PBE predicts that rhombohedral In2Ga3PSb4 in R3m (-3% biaxial strain in (10-10), no Poisson relaxation) has an average nearest-neighbor distance of 2.589 Å, a shortest bond length from P to its first coordination sphere of 2.349 Å and a longest P–neighbour distance in the first coordination sphere of 2.616 Å.

PBEsol predicts that tetragonal RuNiAl2 in P4/mmm (+3% biaxial strain in (001), no Poisson relaxation) has an average nearest-neighbor distance of 2.584 Å, a shortest bond length from Ru to its first coordination sphere of 2.581 Å and a longest Ru–neighbour distance in the first coordination sphere of 3.062 Å.

PBE predicts that monoclinic LaScNb2O8 in C2 (constrained to the LaYNb2O8 lattice) has an average nearest-neighbor distance of 1.973 Å and an average distance from the Sc site to its 8 nearest neighbors of 2.362 Å.

LDA gives monoclinic PtNi3GeSi3 in Pm (applied [010]–[100] shear of +1.5%) an average nearest-neighbor distance of 2.299 Å, a shortest bond length from Pt to its first coordination sphere of 2.352 Å and a longest Pt–neighbour distance in the first coordination sphere of 2.784 Å.

PBE predicts that Fe3N in P6322 has an average nearest-neighbor distance of 1.913 Å, a unit-cell parameter a of 4.674 Å, a unit cell dimension c of 4.325 Å and an average distance from the Fe site to its 2 nearest neighbors of 1.913 Å. As measured, it has a = 4.698, c = 4.379 Å (siderazot).

r²SCAN gives monoclinic InAlAsSb in Pm (uniaxial [100] strain of +2.25%, laterally clamped) an average nearest-neighbor distance of 2.597 Å, a shortest bond length from As to its first coordination sphere of 2.485 Å and a longest As–neighbour distance in the first coordination sphere of 2.742 Å.

r²SCAN gives MoAs2 in C2/m (+5.4% shear strain between [001] and [010]) an average nearest-neighbor distance of 2.532 Å, a shortest bond length from As to its first coordination sphere of 2.437 Å and a longest As–neighbour distance in the first coordination sphere of 2.976 Å.

PBEsol gives tetragonal Sr2HfPbO6 in I4/m (constrained to the Sr2HfRuO6 lattice) an average nearest-neighbor distance of 2.098 Å and an average distance from the Pb site to its 6 nearest neighbors of 2.082 Å.

PBE predicts that a freestanding sheet of PbZnTe2 (strained +0.5% along both in-plane axes) has an average nearest-neighbor distance of 2.816 Å, a thickness d from the bottommost to the topmost atom of 5.231 Å, a shortest bond length from Te to its first coordination sphere of 2.614 Å and a longest Te–neighbour distance in the first coordination sphere of 3.024 Å.

PBEsol gives tetragonal Cs3BrI2 in I4/mmm (-2.25% biaxial strain in (001), no Poisson relaxation) an average nearest-neighbor distance of 3.649 Å, a shortest bond length from Br to its first coordination sphere of 3.619 Å and a longest Br–neighbour distance in the first coordination sphere of 3.676 Å.

PBE predicts that SnSiGeAs4 in P2 (-1.5% biaxial strain in the (001) plane, other dimensions held) has an average nearest-neighbor distance of 2.462 Å, a shortest bond length from Ge to its first coordination sphere of 2.483 Å and a longest Ge–neighbour distance in the first coordination sphere of 2.512 Å.

PBE gives Ni4AgCuSn2 in P4/mmm (+2.25% shear strain between [100] and [001]) an average nearest-neighbor distance of 2.590 Å, a shortest bond length from Sn to its first coordination sphere of 2.566 Å and a longest Sn–neighbour distance in the first coordination sphere of 3.177 Å.

PBEsol gives baddeleyite-type TiO2 in P21/c (-1.5% biaxial strain in the (010) plane, other dimensions held) an average nearest-neighbor distance of 1.918 Å, a shortest bond length from Ti to its first coordination sphere of 1.880 Å and a longest Ti–neighbour distance in the first coordination sphere of 2.120 Å.

PBEsol predicts that ZnCdSi2O6 in Cm (+1.5% biaxial strain in the (010) plane, other dimensions held) has an average nearest-neighbor distance of 1.846 Å, a shortest bond length from Zn to its first coordination sphere of 1.951 Å and a longest Zn–neighbour distance in the first coordination sphere of 2.006 Å.

PBE predicts that monoclinic Pd2CuAg in C2/m (constrained to the Pd2AuAg lattice) has an average nearest-neighbor distance of 2.804 Å and an average distance from the Cu site to its 12 nearest neighbors of 2.842 Å.

PBE predicts that Zr2SiN4 in Cc (on the lattice of Ge2SiN4) has an average nearest-neighbor distance of 1.948 Å and an average distance from the Zr site to its 4 nearest neighbors of 2.196 Å.

PBE gives tetragonal Li2BiSbO6 in P4/m (constrained to the Li2TaSbO6 lattice) an average nearest-neighbor distance of 2.042 Å and an average distance from the Bi site to its 6 nearest neighbors of 2.050 Å.

PBEsol gives monoclinic Sc5Y2N7 in C2/m (constrained to the Sc5In2N7 lattice) an average nearest-neighbor distance of 2.220 Å and an average distance from the Y site to its 6 nearest neighbors of 2.320 Å.

PBEsol gives rhombohedral ScBi2GaO6 in R3 (uniaxial [0001] strain of -1.5%, laterally clamped) an average nearest-neighbor distance of 2.060 Å, a shortest bond length from Bi to its first coordination sphere of 2.319 Å and a longest Bi–neighbour distance in the first coordination sphere of 2.466 Å.

PBE predicts that Na4Fe3ZnAs4 in Pmm2 (+1% uniaxial strain along [100], other dimensions held) has an average nearest-neighbor distance of 2.635 Å, a shortest bond length from Fe to its first coordination sphere of 2.416 Å and a longest Fe–neighbour distance in the first coordination sphere of 2.904 Å.

PBEsol predicts that orthorhombic Mo2Ru3Ag3 in Amm2 (applied [001]–[010] shear of +3.6%) has an average nearest-neighbor distance of 2.616 Å, a shortest bond length from Ru to its first coordination sphere of 2.491 Å and a longest Ru–neighbour distance in the first coordination sphere of 3.193 Å.

LDA gives CaFCl in F-43m (on the lattice of PbFCl) an average nearest-neighbor distance of 2.773 Å and an average distance from the Ca site to its 8 nearest neighbors of 2.773 Å.

PBEsol gives cubic LiMg2Pt in Fm-3m (+1% biaxial strain in (001), no Poisson relaxation) an average nearest-neighbor distance of 2.775 Å, a shortest bond length from Pt to its first coordination sphere of 2.775 Å and a longest Pt–neighbour distance in the first coordination sphere of 2.775 Å.

rev-vdW-DF2 gives trigonal titanium diselenide (TiSe2) in P-3m1 (constrained to the HfSe2 lattice) an average nearest-neighbor distance of 2.609 Å and an average distance from the Ti site to its 6 nearest neighbors of 2.609 Å.